Computed values

At the PBE level, orthorhombic ScZrBi (Pmmn) shows a formation energy of -0.35 eV per atom.